Calculated properties

## GeTe (space group R3m), polar rhombohedral structure, in compression along [10-10], other stresses relaxed
PBEsol results
remark: past the first instability in r2SCAN
true stress in compression at 20% strain: 7.77 GPa
true stress in compression at 21.5% strain: 7.95 GPa
true stress in compression at 22% strain: 8.05 GPa
true stress in compression at 23% strain: 7.74 GPa
true stress in compression at 24% strain: 4.60 GPa

## zinc-blende GeSi (space group F-43m), Fe on Si's site, ordered model, charge -2, 4 unpaired electrons, no free-carrier scattering, 1e20 defects/cm³
HSE06 (partly with r2SCAN force constants) + T-matrix and Boltzmann transport results
remark: the same calculation in r2SCAN missed its lab check on dopants that give free carriers; leaves out scattering by the defect's spin or reorientation; the real, disordered material conducts heat much less well
reduction in lattice thermal conductivity at 300 K: 65 %
defect contribution to the thermal resistivity at 300 K: 14 m K/kW

## CH2 adsorbed on Mo(110) precovered with 2.3 acac per nm², 1.75 nm² cell, acac: acetylacetonate
rev-vdW-DF2 results
remark: the layer rearranges into a lower form than its reference
shortest adsorbate-to-substrate C–Mo bond distance: 2.14 angstrom
shortest adsorbate-to-substrate H–Mo bond distance: 1.97 angstrom
largest C-H bond length inside the adsorbate: 1.20 angstrom

## F⁻-induced Si–O bond scission in the SiO₂ model cluster SiF₃-OSiH₃ in water, 4 further explicit waters, etchant at 1 mol/L, associative path
LC-ωPBE-D3(BJ)/SMD//B3LYP-D4 results
remark: this method missed its lab check; the change with temperature is unreliable
log10 of the per-bond transition state theory rate in s⁻¹ at 80 °C in 1 M etchant: 7.3